First-principles data

With DFT (PBEsol), we obtain for YLi2B2C in I4/mmm a ρλ figure of merit for c-axis transport of 33.70 10⁻¹⁶ Ω m².